DFT results

When Ba3SrNi2H8 [Amm2] is calculated with PBEsol, the ΔH_f is -0.37 eV/atom.
We ran r²SCAN+rVV10 on Ba2SrSn2Sb4 [C2/m] and found that its ΔH_f is -0.80 eV/atom.
When Mo2Si3C5 [Imm2] is calculated with PBEsol, the ΔH_f is 0.32 eV/atom.
We ran PBEsol on Hf5TaC6 [C2/m] and found that its ΔH_f is -0.98 eV/atom.